Crystal & Space group & System & Theory & Remark & Surface energy γ [J/m2] \\
\hline
(100) BaNiGe surface & Pnma, orthorhombic & 8.8 Å thick & PBEsol & - & 0.8 \\
(110) Ti$_2$WAl surface & P4/mmm, tetragonal & 11.4 Å thick & HSE06 & doubtful: it includes the strain energy of another functional's geometry & 2.6 \\